First-principles data

When Ir diffusion within the Σ5 symmetric tilt grain boundary with (310) boundary plane and [001] tilt axis in fcc Rh is calculated with DFT-PBEsol (remark: the same calculation in r2SCAN missed its lab check), the iridium interstitial or interstitialcy migration barrier in the [001] direction is 0.41 eV.